First-principles data

crystal; space group; system; theory; remark; result
one added water molecule (whole or as two hydroxyls) in amorphous Ga-Zn oxide (Ga:Zn = 1:1); -; at a site beside a void where it rests at charge 0 as two hydroxyls, with O bonded to Ga at 2.01 Å, Zn at 2.10 Å, Ga at 2.14 Å, and O bonded to Ga at 2.01 Å, Zn at 2.04 Å, Fermi level at the conduction band minimum, against water vapour; HSE06 hybrid DFT; "a learned potential made the glass; not checked against measurements, and a related check on crystals missed; without dispersion; one site in one model"; ΔEf (charge 0) -0.25 eV
additional H atom in a-Ru50Ta50; -; energetically most favourable site in one cell, with tantalum neighbours 1.96, 1.96, 1.98 and 1.98 Å away, ZPVE omitted; RPBE on rescaled r2SCAN geometries; "the same calculation in r2SCAN missed its lab check on diffusion barriers; a learned potential made the glass"; solution energy per atom at the most stable site relative to H2 gas -0.14 eV
wurtzite GaN with Sc on 33.3% of the cation sites, with the dopants filling whole columns along c; -; stress-free, Ga32Sc16N48 cell; r2SCAN meta-GGA; not checked against measurements; electromechanical coupling factor kt² 7.3 %
[VO(HO2)(O2)(H2O)] in aqueous solution; -; "roughly pentagonal pyramidal, singlet, ligand bound by 3 O and 1 OH, protonated at coordinated O; ligand, in any protonation state: peroxide"; B3LYP-D4/C-PCM with no outer waters; -; highest harmonic frequency 3792 1/cm
In2O3 in the amorphous state; -; "In atom (bonded to 4 O; 2.77 Å from the defect) at an O vacancy (charge +2; the missing O was bonded to 3 In; nearest metals In at 2.4 Å, In at 2.6 Å, In at 2.8 Å, In at 3.8 Å and In at 3.9 Å)"; HSE06 on r2SCAN geometries; "such values missed their lab check, which had only other elements; a learned potential made the glass"; C_Q (e²qQ/h) of ¹¹⁵In 431 MHz
wurtzite CdS; P63mc; interstitial Fe; r2SCAN+rVV10 with HSE06 band edges; "a lower state may be missing; less sure for a partly filled d or f shell"; "(2+/+) charge transition level above the VBM 1.32 eV; (2+/+) charge transition level below the CBM 0.91 eV"
clean tungsten (110) surface; -; "tetrakis(dimethylamido)molybdenum adsorbed on a full inhibitor layer of (dimethylamino)trimethylsilane (bound by SiMe3(NMe2) → SiC5H14N* + ½ H2; 2.0 per nm²), 1.48 nm² surface unit cell"; r2SCAN+rVV10; -; "shortest H···H distance between the molecule and an inhibitor 2.20 Å; Mo height of the precursor above the pristine layer's top heavy atom 2.8 Å; Bader net charge of the adsorbate 0.06 e"
Mn at the fcc Cu Σ17(410)[001] symmetric tilt grain boundary; -; on the most open Cu site of the GB, 1 solute/0.79 nm²; r2SCAN meta-GGA; this method missed its lab check; energy of the segregated solute minus that of the solute on a substitutional site in bulk Cu -0.58 eV
reactant complex of the gas-phase oxidative addition RhCp(CO) + HCl → RhHCpCl(CO); -; singlet spin state; ωB97M-V//ωB97X-D3(BJ); not checked against measurements; enthalpy relative to the separated reactants at 298 K -64.1 kJ mol⁻¹
adsorbed TiCl4 on the Al-terminated γ-TiAl(110) surface; -; -; rev-vdW-DF2; -; "change in zero-point vibrational energy (ZPVE) upon adsorption 0.01 eV; Bader net charge Q_ads -1.80 e; work function shift on adsorption at 1 adsorbate per 1.37 nm² 0.43 eV; upper end of the adsorbate's harmonic vibrational spectrum 305 1/cm"
O vacancy in an W(110)–a-Al2O3–W(110) sandwich containing 6.2 surplus O atoms per nm²; -; 3-fold Al-coordinated site in a-Al2O3, 3.6 Å from the electrode's outermost plane at interface 2, 8.8×10¹³ cm⁻²; LAK; "one site in one model; only metastable here; unstable Bader basins"; number of electrons donated to the metal gate by the defect, Bader partitioning 0.02
monoclinic Al3YN4; Cm; interstitial Ru, ordered alloy, at the chemical-potential limit that minimizes the defect formation energy, μ_Ru = 0 eV referenced to the element; r2SCAN with HSE06 band edges; "a lower state may be missing; not checked against measurements"; "defect formation energy of the +1 charge state for EF at the valence band edge 2.39 eV; defect formation energy of the 0 charge state for EF at the valence band edge 4.25 eV; defect formation energy of the -1 charge state for EF at the valence band edge 6.83 eV; defect formation energy of the -2 charge state for EF at the valence band edge 9.70 eV"